r2SCAN on HSE06 geometries run on corundum (alumina), Mn_{Al}, charge -1, spin 5/2, about C3 symmetry, nucleus: Al with 6 O at 1.83 to 2.02 Å, 2.82 Å from the atom with the most spin, mean of 3 alike (remark: the isotropic part lacks core polarization) finished: isotropic ²⁷Al HFCC = 0.24 MHz, ²⁷Al dipolar hyperfine coupling b (A∥ = a_iso + 2b) = 0.82 MHz
DD-PBE0 on HSE06 geometries run on wurtzite AlN (P63mc), Ca on Al's site next to Li on Al's site, charge -2, spin 1/2, about Cs symmetry, nucleus: Al with 4 N at 1.83 to 1.90 Å, 1.83 Å from the atom with the most spin, mean of 2 alike (remark: the isotropic part lacks core polarization) finished: isotropic ²⁷Al HFCC = -30.3 MHz, ²⁷Al dipolar hyperfine coupling b (A∥ = a_iso + 2b) = 0.85 MHz